compound	symmetry	case	theory	remark	result
Zr₂Ta₃Ge₄(010) surface	P2₁/c, monoclinic	13.9 Å thin film	MACE-MPA-0 (machine-learned potential)	-	surface energy per unit area 2.01 J m⁻²
TaCoCuAl	P4mm, tetragonal	-	hybrid DFT (HSE06)	-	mean density of states in a window of roughly ±0.2 eV centred on EF 0.440 states/eV per atom; ⟨vF⟩ 4.991 10⁵ m/s
YAgSTe	P2₁, monoclinic	-	DFT (r2SCAN)	-	directionally averaged hole effective mass (harmonic mean) 0.481 m0; GH 26.24 GPa; Hill-averaged Young's modulus 68.13 GPa; Poisson's ratio νH in the Hill approximation 0.298; longitudinal sound velocity vl (polycrystalline) 3.985 km s⁻¹; aggregate shear-wave velocity VS 2.136 km s⁻¹
MgZr₃N	Cmcm, orthorhombic	molybdenum at the zirconium position (Mo_Zr) (15-fold site), 1/18 substitution	DFT (r2SCAN)	-	substitution energy E_sub 1.56 eV
LiYB4H16	P-42m	neutral H interstitial, 44-atom cell, from the pure elements	DFT (LDA)	doubtful: it includes the strain energy of another functional's geometry	formation enthalpy 2.14 eV
CaLa₂Cu₃	P4/mmm, tetragonal	strontium at the lanthanum position (Sr_La), 1/8 substitution	DFT (r2SCAN)	-	substitution energy E_sub 0.39 eV
Ag2HgSiOTeSe2	Cm	-	M06-SX	-	calculated band gap Eg 1.11 eV
CaCu₂Al(112̄0) surface	R3m, rhombohedral	10.4 Å thin film	rev-vdW-DF2	-	WF 3.97 eV
Al₆Sb₅As	P6̄2m, hexagonal	-	MACE-MPA-0 (machine-learned potential)	-	E_f -0.01 eV atom⁻¹
Hf₃Ti₄TaN₈	R3̄m, rhombohedral	neutral vacant titanium site (Va_Ti) (site 2 of 2), 32-atom supercell, referenced to the pure elements	hybrid DFT (HSE06)	doubtful: it includes the strain energy of another functional's geometry	formation enthalpy 2.55 eV
B2PSb	R3m	(11-20) surface, 3.5 Å film	TM	-	ionisation energy 5.39 eV
BiAlO₃(001) surface	Pcca, orthorhombic	19.6 Å thin film	hybrid DFT (HSE06)	-	average nearest-neighbor distance 1.844 Å; distance between the top and bottom atomic planes of the slab 17.86 Å; shortest interatomic distance 1.706 Å
SrRh₆As₄	P6̄m2, hexagonal	bismuth at the arsenic position (Bi_As) (9-fold site), 1/12 substitution	optB86b-vdW	-	mean density of states in a window of roughly ±0.4 eV centred on EF 0.496 states/eV per atom
IrCu₃(100) surface	P4/nmm, tetragonal	6.7 Å thin film	DFT-PBEsol	-	mean density of states in a window of roughly ±0.2 eV centred on EF 0.782 states/eV per atom
MgAl₁₁N₈As₄	P3m1, trigonal	widely separated impurity pair	DFT (r2SCAN)	-	mean density of states in a window of roughly ±0.4 eV centred on EF 0.070 states/eV per atom; pair binding energy (negative = bound) -0.075 eV
chalcopyrite ZnSnP2	I-42d	Y substituting for Sn, 1 in 8	DFT-PBEsol	-	substitution energy E_sub -0.50 eV